Computed values

| compound | space group | system | method | remark | result |
|---|---|---|---|---|---|
| the gas-phase protolysis Cu(hfac)(vtms) + HCl → Cu(vtms)Cl + Hhfac | - | Hhfac: hexafluoroacetylacetone (enol), hfac: hexafluoroacetylacetonate, vtms: vinyltrimethylsilane, SiC5H12 | r2SCAN-D4//ωB97X-D3(BJ) | the same calculation in ωB97M-V missed its lab check on activation energies; the saddle lies below the separated products | H(TS) − H(separated reactants) at 298 K on the singlet (S = 0) surface -1.9 kJ/mol |
| bilayer of α-In2Se3-type In2S3 (fourfold side up) on α-In2Se3-type In2S3 (fourfold side down) in AbBcA CaBbC stacking | - | sites labeled bottom to top, uppercase for anions and lowercase for cations | rev-vdW-DF2 | not checked against measurements | rigid-layer shear mode frequency 14.5 cm^-1; layer-breathing mode (LBM) frequency for rigid layers 27.3 cm^-1 |
| the reaction SiH(CH3)2* → SiHCH3* + CH3* on Cu(111) | - | - | rev-vdW-DF2 | not checked against measurements | reaction energy with each species adsorbed separately 0.88 eV |
| a-GaZnO (Ga:Zn = 2:1) | - | O atom (bonded to 2 Ga and 2 Zn at 1.91 to 2.07 Å), defect-free, melt-quenched sample 2 | HSE06 on r2SCAN geometries | such values missed their lab check; a learned potential made the glass; the sign means little, as η is near 1 | nuclear quadrupole coupling constant C_Q of ¹⁷O 2.69 MHz |
| gas-phase H-loss channel [RhHF2]⁺ → [RhF2]⁺ + H | - | - | ωB97M-V//ωB97X-D3(BJ) | not checked against measurements | reaction energy for dissociation at 0 K 2.00 eV |
| bare (111)-oriented rhodium surface | - | intact adsorbed hexafluorobutadiene, coverage 1.01 × 10¹⁴ cm⁻² | r2SCAN on r2SCAN+rVV10 geometries | - | electron work function (EWF) with adsorbate 6.06 eV |
| Be-doped tetragonal (P42/nmc) ZrO2 with Be on 3.12% of cation sites and compensating vacancies on 1.56% of O sites | - | polar-phase (111) in-plane lattice, ε∥ = 0%, this phase in its lowest-energy epitaxial orientation, single quasirandom Zr31BeO63 supercell | HSE06 on r2SCAN+rVV10 geometries | not checked against measurements | calculated energy gap (counting any defect levels) 5.64 eV |
| amorphous Al2O3 with 7.2 OH/nm² | - | reaction O-H* + Hf(MeCp)2Me(OMe) → O-Hf(MeCp)2(OMe)* + CH4 (Hf(MeCp)2Me(OMe) = methoxo(methyl)bis(methylcyclopentadienyl)hafnium), 10 Pa gas pressure, 2.22 nm² cell | transition-state theory on rev-vdW-DF2//r2SCAN+rVV10 | this method missed its lab check on sticking probabilities; one patch of a glass that a learned potential made; the slab has a lower form | common logarithm of the rate coefficient for the reverse process (per second) at 250 °C -9.3; log10 of the reaction probability at 250 °C -4.5 |
| monoclinic hafnium oxide | - | substitutional tellurium impurity at the oxygen site (Te_{O}), 3-coordinate O site, mean O–Hf bond length 2.08 Å, spin-only moments 1 μB (charge +1) and 0 μB (charge 0) | HISS | it has rearranged away from the named sites; one charge is never the lowest (negative U); the host also self-traps holes; from an extrapolated curve; such barriers missed their lab check, and real ones can be far lower | classical barrier to hole trapping by the defect in charge state 0, from configuration-coordinate curves 1.69 eV |
| bare TiN(100) | - | reaction [C6H13S]* + MoCl5 → Cl* + [C6H13S]MoCl4 at a full inhibitor layer of hexanethiol (bound by HexSH → C6H13S* + ½ H2; 5.6 per nm²), 1.78 nm² cell, gas at 10 Pa | transition-state theory on optB88-vdW//r2SCAN+rVV10 | not checked against measurements; a higher saddle may lie on the way; from a constrained structure, not a true saddle; the adsorbed precursor is ionized, so this holds only at about one per cell; with estimated vibrations | Arrhenius parameter Ea for the rate constant from the adsorbed state at 400 °C 2.74 eV; log10(k/s⁻¹) from the adsorbed state at 400 °C -9.2 |
| monoclinic (P21/c) ZrO2 with Mg on 6.25% of the cation sites and compensating vacancies on 3.12% of the O sites | - | clamped to the polar phase's (001) plane at +2% biaxial strain, in its own lowest orientation, one quasi-random Zr30Mg2O62 cell | r2SCAN+rVV10 | - | density (ρ) 5.595 g/cc; effective polar phonon frequency 348 cm^-1 |
| the aqueous conversion of [RuO(HO2)2(O2)(H2O)] (trigonal bipyramidal, triplet, ligand bound by 3 O, protonated at O ×2) to [RuO(HO2)2(O2)] (trigonal bipyramidal, singlet, ligand bound by 4 O, protonated at O ×2) | - | balanced by liquid water; ligand, in any protonation state: peroxide | PBE0-D3(BJ)/SMD//B3LYP-D4 with no outer waters | not checked against measurements; a ligand is largely a radical, so the oxidation state is only formal | Gibbs energy change under standard-state conditions at 25 °C -2.9 kJ/mol |
| bilayer of MoSSe (S-Mo-Se from the bottom) midway between AbA BcB and AbA CaC stacking | - | sites labeled bottom to top, uppercase for anions and lowercase for cations | rev-vdW-DF2 | not checked against measurements; sensitive to the choice of valence shells | energy relative to AbA BcB stacking 20.78 meV per unit cell; distance from the top atomic plane of the lower layer to the bottom atomic plane of the upper layer 3.203 Å |
| amorphous In-Ga-Zn-O (In:Ga:Zn = 5:1:6) | - | Zn atom (bonded to 4 O; 1.90 Å from the defect) at an O vacancy holding one H (charge -1; as H on metal; the missing O was bonded to 1 In, 1 Ga and 2 Zn; nearest metals Zn at 1.9 Å, Ga at 1.9 Å, In at 2.2 Å, Zn at 2.3 Å and Zn at 3.4 Å) | HSE06 on r2SCAN geometries | such values missed their lab check; a learned potential made the glass; it may ionize in a larger cell; metals trap two of the electrons, and in HSE06 such forms are almost never as stable as charge +1; the sign means little, as η is near 1 | ⁶⁷Zn C_Q 35.7 MHz |
| isolated system of one neutral boron atom and one neutral iodine atom | - | most stable electronic state found | scalar-relativistic r2SCAN | - | energy of the highest occupied orbital at an internuclear distance of 1.8 Å -5.27 eV; energy of the highest occupied orbital at an internuclear distance of 2 Å -5.93 eV |
| an O vacancy near the interface of HfO2/SiO2 on Si(001) | - | 2.2 Å into the amorphous SiO2 from interface 4, the lower (001) face of Si against SiO2, at a site bonded to 2 Si | hybrid DFT (HSE06) | one site in one model; shallow levels aren't counted | q for all EF within the Si band gap 0.00 e |
| isolated system of one neutral hydrogen atom and one neutral vanadium atom | - | energies in the center-of-mass system, classical scattering by the repulsive branch of the lowest state identified | scalar-relativistic PBE0 | not checked against measurements | momentum transfer cross-section σmt at a collision energy of 100 eV 0.785 Å²; momentum transfer cross-section σmt at a collision energy of 300 eV 0.354 Å²; momentum transfer cross-section σmt at a collision energy of 1000 eV 0.113 Å²; momentum transfer cross-section σmt at a collision energy of 3000 eV 0.0309 Å² |
| monoclinic gallium oxide | - | substitutional manganese impurity at the gallium site (Mn_{Ga}), charge 0, spin 2, on the Ga site with 6 O at a mean 2.00 Å, about C1 symmetry, nucleus: Mn with 6 O at 1.92 to 2.21 Å, part of the defect and with the most spin | hybrid DFT (HSE06) | transition-metal guests' couplings missed their lab check; the orbital term is left out, and may be large | ⁵⁵Mn A-tensor principal component (smallest in magnitude) -66.1 MHz; ⁵⁵Mn principal HFCC Aii (intermediate in magnitude) -153 MHz; largest-magnitude principal value of the ⁵⁵Mn hyperfine tensor -174 MHz; core-polarization (CP) term of the ⁵⁵Mn isotropic HFCC -244 MHz |
| the reaction Ru(dmbd)(CO)2* → Ru(dmbd)(CO)* + CO* on Ru/Si-terminated CsCl-type RuSi(110) | - | dmbd: 2,3-dimethylbutadiene | optB88-vdW//rev-vdW-DF2 | the same calculation in rev-vdW-DF2 missed its lab check | reaction barrier measured from the adsorbed reactant 0.11 eV |
| hafnium nitride | Fm-3m, #225 | substitutional manganese impurity at the hafnium site (Mn_{Hf}), chemical potentials bounded by the elemental phases or spontaneous vacancy formation, competing compounds not considered | optB86b-vdW on r2SCAN geometries | not checked against measurements | defect formation energy of dissolved Mn, Hf-rich chemical potentials, bulk Mn reference 2.54 eV; defect formation energy of dissolved Mn, N-rich chemical potentials, bulk Mn reference 0.88 eV |
| Si-doped antipolar orthorhombic Pbca Hf0.5Zr0.5O2 with 6.25% of the cation sites occupied by Si | - | polar-phase (111) in-plane lattice, ε∥ = -2%, this phase in its lowest-energy epitaxial orientation, single quasirandom Hf15Zr15Si2O64 supercell | DFT (r2SCAN) | not checked against measurements | shortest pseudocubic lattice parameter 4.983 Å; length of the middle pseudocubic axis 5.047 Å; longest pseudocubic lattice parameter 5.195 Å |
| isolated system of one neutral hafnium atom and one neutral gold atom | - | lowest-energy state found, with respect to the isolated atoms | scalar-relativistic PBE0 | not checked against measurements | E_int at R = 1 Å 297.4 eV |
| low-density a-InGaZnO4 (ρ = 5.53 g/cm³) | - | Zn atom (bonded to 4 O; 3.77 Å from the defect) at an O vacancy (charge +2; the missing O was bonded to 3 In; nearest metals In at 2.3 Å, In at 2.4 Å, In at 3.0 Å, Ga at 3.5 Å and In at 3.6 Å) | DFT (r2SCAN) | not checked against measurements; a learned potential made the glass; includes a lasting rearrangement of the glass; without the cell's charged background, about 0.2 eV higher per unit of positive charge; with the core hole its sign may differ | initial-state Zn 1s binding energy relative to the average for zinc in the defect-free film 0.00 eV; initial-state Zn 1s core-level binding energy shift relative to the same atom in the defect-free structure -0.18 eV |
| zinc selenide | F-43m, #216 | 30° partial dislocation of Shockley type, Burgers vector 1/6⟨112⟩, line along ⟨110⟩, glide plane (111), core structure: glide set, unreconstructed, dipole array with cores 19 Å apart | HSE06 on r2SCAN geometries | not checked against measurements | total energy per unit length of dislocation line, E_core + Eel + ESF, Se/Zn core average 0.300 eV/Å |
| polar orthorhombic (Pca21) Hf0.5Zr0.5O2 with Ce on 25% of the cation sites | - | stress-free, one quasi-random Hf12Zr12Ce8O64 cell, uniform polarization reversal through the tetragonal structure | HSE06 on r2SCAN+rVV10 geometries | not checked against measurements | polarisation switching barrier 15.8 meV per formula unit |
| gas-phase dissociative electron attachment e⁻ + BMe2(SiCl3) → BMe2 + SiCl3⁻ | - | - | ωB97M-V//ωB97X-D3(BJ) | not checked against measurements | thermodynamic threshold energy at 0 K 0.88 eV |
| the gas-phase reaction InH2(NiPr2) → InH + HNiPr2 | - | - | transition-state theory on CCSD(T)//PBE0-D3(BJ) | not checked against measurements | log10 of the high-pressure-limit rate constant in s⁻¹ at 200 °C -7.9; log10 of the high-pressure-limit rate constant in s⁻¹ at 300 °C -4.2; log10 of the high-pressure-limit rate constant in s⁻¹ at 400 °C -1.6 |
| 180° ferroelectric domain wall lying in the (31-40) plane of wurtzite GaN | - | IDB* with kinks 3.5 u.c. apart, migration step = shift of the existing kinks, -3% biaxial strain ⊥ c | r2SCAN+rVV10 | this method missed its lab check | expansion normal to the domain wall 5 pm |
| alpha-quartz GeO2 | P3121 | vacancy of O next to interstitial H, charge 0, spin 1/2, about C1 symmetry, nucleus: Ge with 3 O at 1.79 to 1.81 Å, with the most spin | r2SCAN on HSE06 geometries | this charge is never the stable one; the isotropic part lacks core polarization | ⁷³Ge isotropic HF parameter a -658 MHz; b(⁷³Ge) (hyperfine tensor with A∥ = a + 2b) -12.1 MHz |
| Al at the coincidence-site interface formed by Mo(110) and wurtzite-type AlN(000-1) with N termination | - | substitutional at the Mo site under greatest compression, 0.84 nm² per solute, 6:5 supercell matching, rotation 19.5°, in-plane strain in AlN of 1.4% and -0.6% | DFT (r2SCAN) | not checked against measurements; an idealized interface, with no sites tried inside the AlN | energy change on moving the solute from a substitutional site in bulk Mo to the segregation site 0.10 eV |
| amorphous In-Ga-Zn-O (In:Ga:Zn = 3:1:2) | - | O atom (bonded to 2 In and 1 Ga; 2.07 Å from the defect) at interstitial H (charge -1; as a hydroxyl; nearest metals Ga at 2.4 Å, In at 2.6 Å, Zn at 2.7 Å, In at 2.7 Å and In at 2.9 Å) | LAK on r2SCAN geometries | such values missed their lab check; a learned potential made the glass; metals trap two of the electrons, and in HSE06 such forms are almost never as stable as charge +1; includes a lasting rearrangement of the glass | nuclear quadrupole coupling constant C_Q of ¹⁷O 4.59 MHz |
| HNEtMe adsorbed on β-Si3N4(0001) with 6.0 NH2 and 6.0 NH per nm² | - | intact molecule, surface coverage 0.67 nm^-2 | r2SCAN+rVV10 | - | q_ads (Bader, net) -0.01 e; shift in the local vacuum level above the surface upon adsorption 0.12 eV |